Simulation summary

## Ni3Bi2Te2 (C2/m, no. 12)
PET-OMat-S (machine-learned potential) results
volume per atom: 21.1 Å3/atom

## SiTe2 (Pa-3, no. 205)
LDA results
average DOS within approximately ±0.4 eV of the Fermi level: 0.582 states/eV per atom